α-quartz germanium oxide (#152), vacancy–hydrogen complex (V_O–H_i), charge 0, spin 1/2, about C1 symmetry, nucleus: Ge with 3 O at 1.79 to 1.81 Å, with the most spin | PBEsol on HSE06 geometries (remark: this charge is never the stable one) | ⁷³Ge quadrupolar coupling constant: 28.5 MHz | spin density integrated over the atom's Voronoi cell: 0.337 electrons